r2SCAN gives Zr2MnNi9 (space group P4/mmm) a C11 of 271 GPa, a C12 of 136 GPa, a C13 of 143 GPa, a C33 of 261 GPa, a C44 of 111 GPa and a C66 of 106 GPa. r²SCAN+rVV10 predicts that C8H9NO4S (space group P-1) has a C24 of -4.2 GPa, a C25 of -1.3 GPa, a C26 of 2.8 GPa, a C34 of 0.3 GPa, a C35 of -1.4 GPa and a C36 of -2.0 GPa. r²SCAN+rVV10 gives C2H10Cl2N2 (space group P21/c) a C11 of 27.5 GPa, a C12 of 13.2 GPa, a C13 of 12.5 GPa, a C22 of 42.3 GPa, a C23 of 22.4 GPa and a C33 of 36.6 GPa. r2SCAN gives LaCo3Cu2 (space group P6/mmm) a C11 of 190 GPa, a C12 of 98.5 GPa, a C13 of 67.9 GPa, a C33 of 188 GPa and a C44 of 44.6 GPa. r2SCAN gives CsNaHfF6 (space group P-31c) a C11 of 36.2 GPa, a C12 of 20.9 GPa, a C13 of 13.8 GPa, a C33 of 24.8 GPa, a C44 of 10.5 GPa and a C15 of 4.1 GPa. r²SCAN+rVV10 gives Ba2GeTe5 (space group Cm) a C44 of 8.7 GPa, a C55 of 1.9 GPa, a C66 of 13.0 GPa, a C15 of 4.0 GPa, a C25 of 0.9 GPa and a C35 of -1.5 GPa. r2SCAN predicts that Y2Pd3ZnGe4 (space group P-4m2) has a C11 of 155 GPa, a C12 of 71.2 GPa, a C13 of 112 GPa, a C33 of 153 GPa, a C44 of 37.0 GPa and a C66 of 43.4 GPa. r²SCAN+rVV10 predicts that La6RhP2S3 (space group C2/m) has a C46 of -6.4 GPa. r2SCAN gives BaNbO2(AsO4) (space group P21/c) a C44 of 36.5 GPa, a C55 of 23.0 GPa, a C66 of 31.4 GPa, a C15 of 4.9 GPa, a C25 of -3.8 GPa and a C35 of 1.3 GPa. r²SCAN+rVV10 predicts that K3Gd(C2O4)3·3H2O (space group P-1) has a C24 of 1.8 GPa, a C25 of 5.7 GPa, a C26 of 5.0 GPa, a C34 of 3.9 GPa, a C35 of 7.0 GPa and a C36 of 2.6 GPa. r2SCAN predicts that YPd2Ga5 (space group Immm) has a C11 of 152 GPa, a C12 of 77.7 GPa, a C13 of 61.2 GPa, a C22 of 149 GPa, a C23 of 105 GPa and a C33 of 170 GPa. r2SCAN gives Y4CN (space group Imma) a C11 of 150 GPa, a C12 of 27.7 GPa, a C13 of 58.0 GPa, a C22 of 149 GPa, a C23 of 61.0 GPa and a C33 of 118 GPa. r2SCAN gives MoCrRh4 (space group Amm2) a C11 of 464 GPa, a C12 of 146 GPa, a C13 of 155 GPa, a C22 of 424 GPa, a C23 of 158 GPa and a C33 of 431 GPa. r2SCAN predicts that NdRh3Si2 (space group Imma) has a C44 of 116 GPa, a C55 of 87.2 GPa and a C66 of 78.1 GPa. r2SCAN predicts that Ba2PbF8 (space group Cm) has a C11 of 97.4 GPa, a C12 of 48.4 GPa, a C13 of 44.5 GPa, a C22 of 38.8 GPa, a C23 of 39.7 GPa and a C33 of 125 GPa. r2SCAN gives Zr3Mn2Ga6 (space group Pmmn) a C44 of 62.2 GPa, a C55 of 77.5 GPa and a C66 of 76.0 GPa. r2SCAN predicts that YFeBN (space group P4/nmm) has a C11 of 258 GPa, a C12 of 175 GPa, a C13 of 80.7 GPa, a C33 of 334 GPa, a C44 of 111 GPa and a C66 of 166 GPa. r2SCAN predicts that W2FeB2 (space group P4/mbm) has a C11 of 506 GPa, a C12 of 208 GPa, a C13 of 220 GPa, a C33 of 558 GPa, a C44 of 258 GPa and a C66 of 194 GPa. r²SCAN+rVV10 gives YPTeS3 (space group P-1) a C45 of 0.1 GPa, a C46 of -2.4 GPa and a C56 of 3.1 GPa. r²SCAN+U gives MgFeV(P2O7)2 (space group P1) a C45 of 6.8 GPa, a C46 of 11.2 GPa and a C56 of 11.9 GPa. r2SCAN gives Ti4GaSb (space group P4/mcc) a C11 of 185 GPa, a C12 of 86.0 GPa, a C13 of 62.0 GPa, a C33 of 203 GPa, a C44 of 88.4 GPa and a C66 of 53.9 GPa. r2SCAN gives La4InGa (space group C2/m) a C11 of 54.9 GPa, a C12 of 22.5 GPa, a C13 of 22.8 GPa, a C22 of 71.9 GPa, a C23 of 30.7 GPa and a C33 of 79.4 GPa. r2SCAN predicts that BaZnGaGe2 (space group I-4m2) has a C11 of 85.0 GPa, a C12 of 47.7 GPa, a C13 of 36.9 GPa, a C33 of 84.9 GPa, a C44 of 42.7 GPa and a C66 of 35.1 GPa. r²SCAN+rVV10 gives C5H6ClN3O2 (space group P-1) a C45 of 4.3 GPa, a C46 of -0.7 GPa and a C56 of 0.4 GPa.